gas-phase dissociative electron attachment e⁻ + GeMe3(OiPr) → GeMe2(OiPr) + CH3⁻ by ωB97M-V//ωB97X-D3(BJ) (remark: not checked against measurements) => thermochemical threshold energy at 0 K 3.36 eV